Computed values

In the lab, MoSi2 (C11b, I4/mmm) shows a refractive index of 4.781 (single crystal, at 619.9 nm, along c, ellipsometry).
Q: What does HSE give for beta-MoSi2 (P6422)?
A: The strong-absorption onset (α = 10 μm⁻¹) is 1.702 eV, the reflectance R at λ = 589 nm is 52.74 %, the refractive index at a wavelength of 589 nm is 5.997, the 589 nm extinction coefficient is 1.342, the refractive index at a wavelength of 193 nm is 2.785 and the 193 nm extinction coefficient is 3.825.

When unstrained BaO (Fm-3m) is measured, the refractive index is 1.98 (at 589.3 nm, 293 K).
Q: What does r²SCAN give for NiAs-type BaO (P63/mmc) (-2.4% biaxial strain in the (11-20) plane, other dimensions held)?
A: The strong-absorption onset (α = 10 μm⁻¹) is 4.173 eV, the reflectance R at λ = 589 nm is 13.63 %, the refractive index at a wavelength of 589 nm is 2.170, the 589 nm extinction coefficient is 0.000, the refractive index at a wavelength of 193 nm is 2.286 and the 193 nm extinction coefficient is 0.907.

Q: What does HSEsol give for Mg4ZnHgAs4 (No. 156)?
A: The strong-absorption onset (α = 10 μm⁻¹) is 1.864 eV, the reflectance R at λ = 589 nm is 41.21 %, the refractive index at a wavelength of 589 nm is 4.373, the 589 nm extinction coefficient is 0.941, the refractive index at a wavelength of 193 nm is 1.241 and the 193 nm extinction coefficient is 2.621.

Q: What does GGA-PBEsol give for LiAgAl2Sn2Se8 (Imm2) (+1.5% uniaxial strain along [001])?
A: The strong-absorption onset (α = 10 μm⁻¹) is 2.131 eV, the reflectance R at λ = 589 nm is 29.42 %, the refractive index at a wavelength of 589 nm is 3.300, the 589 nm extinction coefficient is 0.459, the refractive index at a wavelength of 193 nm is 1.601 and the 193 nm extinction coefficient is 2.121.